Calculated properties

Q: What does OFR2 give for ScInBiO2 (space group I4mm) (remark: doubtful: the cell and its end members may not have kept one structure)?
A: The ΔH_mix relative to Sc2BiO2 (I4/mmm) and In2BiO2 (I4/mmm) is 7.606 meV/atom.